DFT results

| formula | symmetry | case | theory | remark | substitution energy [eV] |
|---|---|---|---|---|---|
| C38-type manganese aluminum germanide | - | gold substituting for germanium (Au(Ge)), 1 in 8 | PET-OMat-S (machine-learned potential) | - | 0.11 |
| MoMnGaC | P63mc | silicon substituting for carbon (Si(C)), 1 in 8 | MACE-MPA-0 (machine-learned potential) | - | 1.36 |
| Ga7PAs5Sb | P1 | lead substituting for gallium (Pb(Ga)) (site 3 of 7), 1 in 14 | hybrid DFT (HSE06) | doubtful | 1.97 |
| InB4P5 | Imm2 | silicon substituting for indium (Si(In)), 1 in 5 | DFT (PBEsol) | doubtful: it relaxed to a cell whose proportions differ from the given one's by over 8% | -0.57 |
| BaSb2B2O7 | R32 | germanium substituting for antimony (Ge(Sb)), 1 in 8 | DFT (PBEsol) | - | 0.52 |
| Zn8SSe7 | P3m1 | phosphorus substituting for selenium (P(Se)) (site 3 of 7), 1 in 21 | PET-OMAD-S (machine-learned potential) | - | 1.55 |
| La2ScRh4P3 | P-4m2 | Sb substituting for P (8-fold site), 1 in 12 | SevenNet-0 (machine-learned potential) | - | 0.28 |
| Pt4AuSn | P21/m | Al substituting for Pt (next to 1 Au, 10 Pt and 1 Sn), 1 in 16 | DFT (LDA) | doubtful: it includes the strain energy of another functional's geometry | -2.13 |
| TaMoS3Se | Cm | chlorine substituting for sulfur (Cl(S)) (site 1 of 3), 1 in 18 | PET-MAD-S 1.6 (machine-learned potential) | doubtful: it includes the strain energy of another functional's geometry | -0.41 |
| cobalt monoboride (CoB) | I41/amd | iron substituting for cobalt (Fe(Co)), 1 in 16 | DFT (PBEsol) | - | 0.05 |
| Sr2Rh4CuSb3 | C222 | platinum substituting for rhodium (Pt(Rh)) (site 1 of 3), 1 in 12 | DFT (PBEsol) | - | 0.10 |
| In7As4Sb3 | R3 | silicon substituting for arsenic (Si(As)) (site 2 of 2), 1 in 8 | r2SCAN+D4+SOC | doubtful: it includes the strain energy of another functional's geometry | 1.59 |
| TiAuAl | I4mm | indium substituting for aluminum (In(Al)), 1 in 9 | DFT (PBEsol) | - | 0.77 |
| Pb2CdSn3S6 | P-1 | indium substituting for cadmium (In(Cd)), 1 in 4 | DFT (PBEsol) | doubtful | 0.17 |
| rhombohedral germanium telluride | - | lead substituting for germanium (Pb(Ge)), 1 in 27 | DFT (r2SCAN) | - | -0.69 |
| copper cobalt germanium sulfide (Cu2CoGeS4) | I-42m | gallium substituting for germanium (Ga(Ge)), 1 in 4 | DFT (PBEsol) | not the ground state | -0.84 |
| In3GaSeS3 | Pm | Si substituting for In (next to 1 In and 3 S), 1 in 12 | DFT (r2SCAN) | - | 1.86 |
| SrP2 | P21/c | tellurium substituting for phosphorus (Te(P)) (site 2 of 3), 1 in 24 | hybrid DFT (HSE06) | doubtful: it includes the strain energy of another functional's geometry | 0.94 |
| hexagonal GaTe | P63/mmc | Cl substituting for Ga, 1 in 16 | rev-vdW-DF2 | doubtful: it includes the strain energy of another functional's geometry | 0.56 |
| W5Mo7 | P2/m | vanadium substituting for molybdenum (site 4 of 4), 1 in 14 | MACE-MPA-0 (machine-learned potential) | - | -0.52 |
| Sc3Ir2CoSn3 | P-62m | niobium substituting for scandium (Nb(Sc)), 1 in 9 | DFT (PBEsol) | - | 1.02 |
| RbVN2 | Fd-3m | carbon substituting for nitrogen (C(N)), 1 in 16 | PET-MAD-S 1.6 (machine-learned potential) | doubtful: the cell's symmetry or starting geometry may have kept it from a lower structure | 3.63 |
| γ-CuTi-type TiAg | - | K incorporated on the Ti sublattice, sublattice concentration 1/16 | PET-OMat-S (machine-learned potential) | - | 4.36 |
| Ga4TeSe3 | Pmn21 | Br substituting for Te, 1 in 4 | optPBE-vdW | doubtful | -0.05 |
| TiNb6Ga | Amm2 | hafnium substituting for titanium (Hf(Ti)), 1 in 4 | hybrid DFT (HSE06) | - | 0.18 |
| Pb3SnO6 | R-3 | Bi substituting for Sn, 1 in 4 | hybrid DFT (HSE06) | doubtful: it includes the strain energy of another functional's geometry | 2.68 |
| Ba2CuO3 | Immm | F substituting for O (next to 2 Cu), 1 in 15 | DFT (LDA) | doubtful: it includes the strain energy of another functional's geometry | -1.36 |
| D019 WIr3 | P63/mmc | As substituting for W, 1 in 6 | vdW-DF | doubtful: it includes the strain energy of another functional's geometry | 2.43 |
| HfTaC2 | P3m1 | manganese substituting for hafnium (Mn(Hf)) (site 1 of 3), 1 in 9 | PET-OMat-S (machine-learned potential) | - | 3.59 |
| In3Ga3PAs5 | Cm | silicon substituting for gallium (Si(Ga)) (site 2 of 3), 1 in 9 | DFT (PBEsol) | doubtful | 0.88 |
| Ca3AuAl3Ge2 | P31m | thallium substituting for aluminum (Tl(Al)), 1 in 9 | DFT (r2SCAN) | - | 0.66 |
| HfNi4Si2 | P42/mnm | gallium substituting for silicon (Ga(Si)), 1 in 8 | MACE-MPA-0 (machine-learned potential) | - | 1.03 |